First-principles data

## Zn₃AuPt₂(110) in #123, 4.0 Å thin film
r2SCAN+SOC results
density of states within about 0.2 eV of the Fermi level: 0.413 states/eV per atom

## Al₃Fe₈(101̄1) in #166, 6.9 Å thin film
DFT-PBEsol results
density of states within about 0.2 eV of the Fermi level: 0.875 states/eV per atom
spin polarisation near the Fermi level: -36.71 %
largest spin moment on one atom: 2.615 μB

## ZnCuMg₄ in #97
DFT-HSE06 results
remark: doubtful
density of states within about 0.2 eV of the Fermi level: 0.258 states/eV per atom

## PbTe3 in P4/nmm, (100) surface, 11.2 Å film
r2SCAN+rVV10 results
density of states within about 0.2 eV of the Fermi level: 0.301 states/eV per atom

## Ir3PtAl4 in P4/mmm, (110) surface, 10.3 Å film
DFT-PBEsol results
density of states within about 0.2 eV of the Fermi level: 0.457 states/eV per atom

## LaNi3Si2 in P63/mmc, (10-10) surface, 10.2 Å film
DFT-r2SCAN results
density of states within about 0.2 eV of the Fermi level: 0.618 states/eV per atom

## Sc3Ru3BP2 in P-62m
HSE12s results
density of states within about 0.2 eV of the Fermi level: 0.120 states/eV per atom

## CoFeMn₂, (112̄0) slab, ~7 Å thick, outermost Mn replaced by Ni
DFT-r2SCAN results
density of states within about 0.2 eV of the Fermi level: 0.910 states/eV per atom
spin polarisation near the Fermi level: -21.05 %
largest spin moment on one atom: 3.751 μB

## ZnVHf₂(110) in #123, 11.6 Å thin film
DFT-HSE06 results
density of states within about 0.2 eV of the Fermi level: 0.838 states/eV per atom

## Sn₃Ge₄C(112̄0) in #156, 4.0 Å thin film
WC results
density of states within about 0.2 eV of the Fermi level: 0.495 states/eV per atom

## In₄Ag₅(001) in #2, 8.8 Å thin film
DFT-r2SCAN results
density of states within about 0.2 eV of the Fermi level: 0.401 states/eV per atom

## Ga₂LaSi₂(101̄1) in #164, 13.0 Å thin film
DFT-PBEsol results
density of states within about 0.2 eV of the Fermi level: 0.316 states/eV per atom

## Fe₃Si₄(010) in #12, 3.6 Å thin film
DFT-PBEsol results
density of states within about 0.2 eV of the Fermi level: 0.790 states/eV per atom
spin polarisation near the Fermi level: -29.63 %
largest spin moment on one atom: 2.014 μB

## Ni₂CoFe₂ in #166
DFT-r2SCAN results
density of states within about 0.2 eV of the Fermi level: 0.824 states/eV per atom
spin polarisation near the Fermi level: -67.39 %
largest spin moment on one atom: 2.898 μB

## CoNbGe(010) in #62, 7.4 Å thin film
vdW-DF2 results
density of states within about 0.2 eV of the Fermi level: 1.050 states/eV per atom

## Nb₂S(100) in #129, 5.0 Å thin film
DFT-PBEsol results
density of states within about 0.2 eV of the Fermi level: 0.866 states/eV per atom